Calculated properties

Ag<sub>2</sub>CdSnTeS<sub>2</sub>Se in Cm, #8, +2.4% [010] uniaxial strain, lateral dimensions fixed by hybrid DFT (HSE06) -> average distance from each atom to its closest neighbor 2.556 Å, shortest S–X distance (X in the first shell) 2.451 Å, longest S–X distance (X = first-shell neighbor) 2.646 Å
AlSiTe<sub>3</sub> in C2/m, #12, constrained to the InSiTe<sub>3</sub> lattice by r2SCAN+D3(BJ) -> average distance from each atom to its closest neighbor 2.561 Å, mean Al-site bond distance (CN = 6) 2.882 Å